With PBEsol, we obtain for InAl3Sb2As2 (R3m, no. 160) an E_f of -0.21 eV atom⁻¹. Calculations on CGe12Si3 (P3m1, no. 156) with BEEF-vdW yield an E_f of 0.19 eV atom⁻¹. With HSE06, we obtain for KAg2PS4 (I-42m, no. 121) an E_f of -0.59 eV atom⁻¹. Calculations on potassium peroxodicarbonate (R-3c, no. 167) with SevenNet-0 (machine-learned potential) yield an E_f of -1.50 eV atom⁻¹. With mBEEF, we obtain for Sr2RuAuSi2 (P-4m2, no. 115) (remark: doubtful: it includes the strain energy of another functional's geometry) an E_f of -0.46 eV atom⁻¹. Calculations on ZrTaSnSe6 (P3m1, no. 156) with HSE06+D3(BJ) yield an E_f of -0.92 eV atom⁻¹. With OFR2, we obtain for TaNbCo4Al6 (I4/mmm, no. 139) an E_f of -0.50 eV atom⁻¹. Calculations on GdAgGa2Al (I-4m2) with r²SCAN yield an E_f of -0.50 eV atom⁻¹. With r2SCAN-L, we obtain for HfTiGeSi3 (C2, no. 5) (remark: doubtful: it includes the strain energy of another functional's geometry) an E_f of -0.35 eV atom⁻¹. With HSE06, we obtain for PtZr2S3Se3 (P3m1) (remark: doubtful: it includes the strain energy of another functional's geometry) an E_f of -1.23 eV atom⁻¹. With PET-OMat-S+D3(BJ) (machine-learned potential), we obtain for Mg2Ga2S2Se3 (P-3m1) an E_f of -1.01 eV atom⁻¹. When ZrO2 (baddeleyite, P21/c) is measured, the formation enthalpy is -1097.5 kJ/mol (298.15 K). Calculations on t-zirconium(IV) oxide with HSE06 (remark: doubtful: it includes the strain energy of another functional's geometry) yield an E_f of -3.62 eV atom⁻¹.